Computed values

r²SCAN+rVV10 predicts that the reaction SiH(NMe2)3 → Si(NMe2)3* + H* (SiH(NMe2)3 = tris(dimethylamino)silane) at a full inhibitor layer of aniline (bound by aniline → C6H6N* + ½ H2; 2.7 per nm²), less one molecule per cell, on bare W(110) (1.48 nm² cell) has a TS bond length of the reacting Si–H pair of 1.69 Å, a TS bond length of the reacting Si–W pair of 3.07 Å and a TS bond length of the reacting H–W pair of 1.88 Å.